Simulation summary

Q: What does HSE06+SOC give for Bi substituting for Ca in CaMgSc4O8 in R3m (1 in 4) (remark: doubtful: the run may have ended in a false, metastable or unconverged electronic or spin state)?
A: The computed width of the largest electronic gap close to EF is 3.797 eV.

Q: What does DFT-r2SCAN give for the neutral niobium vacancy in NiNb2S6 in C2/m, No. 12 (27-atom cell)?
A: The electronic DOS in a window of about ±0.4 eV centered on the Fermi energy is 0.267 states/eV per atom.